With DFT (r2SCAN), we obtain for Ru3Ti2Al in P-3m1 a density of states within about 0.4 eV of the Fermi energy of 0.509 states/eV per atom, a G_Hill of 110.3 GPa, an isotropic Young's modulus in the Voigt–Reuss–Hill (VRH) scheme of 285.3 GPa, a maximum phonon frequency at Γ (simulation cell) of 349.3 cm-1, a mixing energy relative to RuAl and RuTi in the Pm-3m structure of -63.51 meV atom⁻¹ and a Poisson's ratio (Voigt–Reuss–Hill average) of 0.293.